PtCu5In4 [P3m1], constrained to the PtCu5Al4 lattice by GAM -> calculated band gap 0.00 eV
cubic ScN, under biaxial strain of -0.75% in the (110) plane by LDA -> calculated band gap 0.00 eV; vs measured: unstrained ScN (Fm-3m): band gap = 0.9 eV
Cu7Cd [Fm-3m], P = 5 GPa by PBEsol -> calculated band gap 0.00 eV
Sn5Se4Te [Immm] by vdW-DF2 -> calculated band gap 0.20 eV; vs measured: SnSe0.8Te0.2 (alloy, Pnma): optical gap = 0.6 eV (298 K, Te content approximately 20%, near solubility limit)
Ca3Ga3Sn2VO14 [P321], constrained to the Ca3Al3Sn2VO14 lattice by PBEsol+DMFT -> calculated band gap 2.33 eV
Pd2Pb [P63/mmc] by SCAN -> calculated band gap 0.00 eV
HfTiTa2Si8 [P2], +4.5% shear strain between [001] and [010] by PBEsol -> calculated band gap 0.00 eV
Tl3AgH4 [Imm2] by HSE06 -> calculated band gap 0.62 eV
SrIn2S4 [I422] by HSE06 -> calculated band gap 3.33 eV
TiC [P-6m2] by GW (G0W0@PBEsol) -> calculated band gap 0.00 eV
Zr3W2 [I4/mmm], on the lattice of Ta3W2 by r2SCAN -> calculated band gap 0.00 eV
Pb2BiTaO6 [P4/mmm], at 8 GPa by MS2 -> calculated band gap 0.00 eV